First-principles data

- amorphous InGaZnO4 of low density (5.53 g/cm³), O atom (neighbours Ga at 1.98 Å (which has 4 O), Zn at 2.01 Å (4 O), In at 2.09 Å (5 O), Zn at 2.22 Å (5 O); 2.31 Å from the defect) at an O vacancy holding one H (charge -1; as H on metal; the missing O was bonded to 2 In and 1 Ga; nearest metals In at 1.4 Å, In at 2.1 Å, Ga at 2.7 Å, Ga at 3.2 Å and Zn at 3.2 Å): DFT-r2SCAN (remark: such values missed their lab check; a learned potential made the glass; it may ionize in a larger cell; metals trap two of the electrons, and in HSE06 such forms are almost never as stable as charge +1; the sign means little, as η is near 1) C_Q(¹⁷O) 3.61 MHz, asymmetry ηQ of the quadrupole coupling tensor 0.96
- the gas-phase reaction GeH3(NHtBu) → GeH3 + NHtBu: a collision-limit estimate on r2SCAN-D4//PBE0-D3(BJ) (remark: not checked against measurements) log10 k∞ (s⁻¹), upper bound, 200 °C -13.9, log10 k∞ (s⁻¹), upper bound, 300 °C -8.2, log10 k∞ (s⁻¹), upper bound, 400 °C -4.2